1. interface-adjacent O interstitial in the Al2O3/GaN(0001) heterostructure, 2.2 Å into the GaN from interface 1, the Ga face, (0001), of GaN against Al2O3, bonded to 4 Ga at charge +2, bonded to 3 Ga at charge -2: hybrid DFT (HSE06) (remark: one site in one model; includes a wider rearrangement of the stack; the defect moves or rebonds away from this site; its depth differs with its charge; this method missed its lab check; includes rebonding) optical (vertical) defect level for charge +1 → 0, referenced to the valence band edge of GaN 3.40 eV, reorganization energy in the final charge state, q = +1 → 0 1.52 eV, mass-weighted atomic displacement on charge capture or emission, ΔQ (+1/0) 16.0 amu^½ Å
2. an O vacancy near the interface of HfO2 on GaN(0001), 0.8 Å into the amorphous HfO2 from interface 1, the Ga face, (0001), of GaN against HfO2, at a site bonded to 1 Ga + 2 Hf: hybrid DFT (HSE06) (remark: one site in one model; a metastable level; includes a wider rearrangement of the stack; not converged with the cell's size; a lower structure may be missing; this method missed its lab check; includes rebonding) optical (vertical) defect level for charge +2 → +1, referenced to the valence band edge of GaN 3.48 eV, reorganization energy in the final charge state, q = +2 → +1 1.46 eV, optical (vertical) defect level for charge +1 → +2, referenced to the valence band edge of GaN 0.63 eV, reorganization energy in the final charge state, q = +1 → +2 1.39 eV, mass-weighted atomic displacement on charge capture or emission, ΔQ (+2/+1) 12.5 amu^½ Å
3. Al vacancy near the pseudomorphic Al0.25Ga0.75N/GaN(0001) interface, 1.0 Å into Al0.25Ga0.75N from interface 2, the N-polarity (000-1) surface of GaN adjoining Al0.25Ga0.75N, 4 N first neighbours: hybrid DFT (HSE06) (remark: one site in one model; this method missed its lab check) optical (vertical) defect level for charge -2 → -3, referenced to the valence band edge of GaN 2.87 eV, reorganization energy in the final charge state, q = -2 → -3 0.70 eV, optical (vertical) defect level for charge -3 → -2, referenced to the valence band edge of GaN 1.61 eV, reorganization energy in the final charge state, q = -3 → -2 0.56 eV, mass-weighted atomic displacement on charge capture or emission, ΔQ (-2/-3) 1.8 amu^½ Å
4. interstitial H near the interface of Si3N4 on the polar faces of GaN, 3.7 Å into the GaN from interface 1, the Ga face, (0001), of GaN against Si3N4, bonded to 1 N at charge +1, bonded to 2 Ga at charge -1: hybrid DFT (HSE06) (remark: one site in one model; one charge is only metastable; the H stays a proton, with its electrons on the stack's own atoms; this method missed its lab check; includes rebonding) optical (vertical) defect level for charge 0 → +1, referenced to the valence band edge of GaN 2.27 eV, reorganization energy in the final charge state, q = 0 → +1 1.00 eV, mass-weighted atomic displacement on charge capture or emission, ΔQ (+1/0) 2.6 amu^½ Å